2D Ga$_2$Se$_3$ monolayer of the α-In$_2$Se$_3$ structure type, -1% equibiaxial strain, relaxation seeded with a polar structure, top/bottom metal coordination 6/4 | GGA-PBEsol (remark: not checked against measurements) | theoretical band gap 1.07 eV
t-phase Hf$_{0.5}$Zr$_{0.5}$O$_2$ (space group P42/nmc) with 6.25 cation% Ce, lattice-matched to the polar phase's (111) plane under -1% biaxial strain, own minimum-energy orientation, cation disorder from a single Hf$_{15}$Zr$_{15}$Ce$_2$O$_{64}$ SQS | LDA (remark: not checked against measurements) | theoretical band gap (counting any defect levels) 2.54 eV
a 3-layer stack of BN in Ab Bc Ab stacking, sites lettered from the bottom, anions in capitals | HSE06 on r²SCAN+rVV10 geometries (remark: not checked against measurements) | theoretical band gap 5.71 eV
perovskite BaTiO$_3$ with 2 substitutional Y_Ti and 1 V_O in 8 formula units, energetically preferred among sampled configurations, mechanically free, P1 structure | LDA (remark: not checked against measurements) | theoretical band gap 2.75 eV
wurtzite GaN with B on 6.25% of the cation sites, stress-free, one quasi-random Ga45B3N48 cell | HSE (remark: this method missed its lab check) | theoretical band gap (counting any defect levels) 3.40 eV
wurtzite Zn0.67Mg0.33O with Be on 16.7% of the cation sites, stress-free, one quasi-random Zn24Mg16Be8O48 cell | HSE06 on r²SCAN+rVV10 geometries (remark: this method missed its lab check) | theoretical band gap (counting any defect levels) 3.85 eV
polar orthorhombic (Pca21) HfO$_2$ with Sc on 12.5% of the cation sites and compensating vacancies on 3.12% of the O sites, (111) film, 0% epitaxial strain, one Hf$_{28}$Sc$_4$O$_{62}$ SQS supercell | HSE06 on r²SCAN+rVV10 geometries (remark: not checked against measurements) | theoretical band gap (counting any defect levels) 5.41 eV
Ba-doped SrTiO$_3$ perovskite (3 Ba replacing Sr per 4 f.u.), lowest arrangement found, (001) film clamped to the lattice of SrRuO3, space group P4mm | DD-PBE0 on r²SCAN+rVV10 geometries (remark: not checked against measurements; for one orientation of the dopants) | theoretical band gap 3.35 eV
tetragonal (P42/nmc) HfO2 with Y on 12.5% of the cation sites and compensating vacancies on 3.12% of the O sites, clamped to the polar phase's (111) plane at +2% biaxial strain, in its own lowest orientation, one quasi-random Hf28Y4O62 cell | r²SCAN (remark: not checked against measurements; the tetragonal cell is distorted, and is tetragonal only on average) | theoretical band gap (counting any defect levels) 4.73 eV
HfS$_2$/Ga$_2$S$_3$ heterobilayer with polar α-In$_2$Se$_3$-type Ga$_2$S$_3$, HfS$_2$ (1×1) on the four-coordinate face of the polar monolayer (1×1), the latter strained to match and polarized toward the interface | HSE06 on r²SCAN+rVV10 geometries (remark: not checked against measurements) | theoretical band gap 0.99 eV
perovskite SrTiO3 with 4 Ca for Sr in 8 formula units, one quasi-random cell, (001) film clamped to the lattice of SrRuO3, space group Pm | HSE06 on r²SCAN+rVV10 geometries (remark: not checked against measurements; for one orientation of the dopants) | theoretical band gap 3.68 eV
wurtzite-structure Al$_{0.67}$Sc$_{0.33}$N with 8.33% of its cation sites occupied by Ga, stress-free, Al$_{28}$Sc$_{16}$Ga$_4$N$_{48}$ SQS supercell, one configuration | HSE (remark: this method missed its lab check) | theoretical band gap (counting any defect levels) 4.61 eV
wurtzite-structure AlN with 8.33% of its cation sites occupied by Cr, σ = 0, Al$_{44}$Cr$_4$N$_{48}$ SQS (one configuration), lowest path found for P reversal of 48 f.u., no constraint on the path | HSE06 on r²SCAN+rVV10 geometries | theoretical band gap (at the transition state) 1.97 eV
P21/c monoclinic phase of Hf$_{0.5}$Zr$_{0.5}$O$_2$ with Ca dopants at 3.12% of cation sites and charge-neutralizing O vacancies at 1.56% of sites, lattice-matched to the polar phase's (001) plane under +3% biaxial strain, own minimum-energy orientation, cation disorder from a single Zr$_{16}$Hf$_{15}$CaO$_{63}$ SQS | HSE06 on r²SCAN+rVV10 geometries (remark: not checked against measurements) | theoretical band gap (counting any defect levels) 5.36 eV
AbC AbC stacking configuration of the parallel PtS$_2$-on-HfS$_2$ bilayer, sites labeled bottom to top, uppercase for anions and lowercase for cations, strained to the same lattice parameter | HSE06 on r²SCAN+rVV10 geometries (remark: not checked against measurements) | theoretical band gap 1.71 eV
polar orthorhombic (Pca21) ZrO2 with In on 6.25% of the cation sites and Nb on 6.25% of the cation sites, stress-free, one quasi-random Zr28In2Nb2O64 cell, uniform polarization reversal through the tetragonal structure | HSE06 on r²SCAN+rVV10 geometries | theoretical band gap (at the transition state) 4.82 eV